HSE06 predicts that scandium incorporated on the zirconium sublattice neighboring niobium incorporated on the zirconium sublattice in monoclinic zirconia (charge +1, spin 1/2, about C1 symmetry, nucleus: Nb with 7 O at 1.87 to 2.32 Å, part of the defect, 4.27 Å from the atom with the most spin) (remark: transition-metal guests' couplings missed their lab check; a lower, rearranged state exists) has a ⁹³Nb isotropic hyperfine coupling constant of 0.10 MHz and a dipolar ⁹³Nb hyperfine coupling T (A∥ = A_iso + 2T) of -0.14 MHz.

DD-PBE0 on HSE06 geometries gives sulfur incorporated on the oxygen sublattice neighboring niobium incorporated on the hafnium sublattice in baddeleyite-type hafnium oxide (charge -1, spin 1, on the O site with 3 Hf at a mean 2.08 Å, about C1 symmetry, nucleus: Nb with 6 O at 2.16 to 2.25 Å and 1 S at 2.34 Å, part of the defect and with the most spin) (remark: transition-metal guests' couplings missed their lab check; much of the isotropic part may be the PAW potential's error; the PAW potential put a test molecule's isotropic part far off; the orbital term is left out, and may be large) a ⁹³Nb isotropic hyperfine coupling constant of -219 MHz.

r²SCAN on HSE06 geometries gives Nb on Mg's site in MgO (space group Fm-3m) (charge +2, spin 1/2, about D4h symmetry, nucleus: Nb with 6 O at 2.00 to 2.09 Å, part of the defect and with the most spin) (remark: transition-metal guests' couplings missed their lab check; much of the isotropic part may be the PAW potential's error; the PAW potential put a test molecule's isotropic part far off; the orbital term is left out, and may be large; in a test radical the isotropic part was over 25% off the all-electron value) a ⁹³Nb isotropic hyperfine coupling constant of -271 MHz.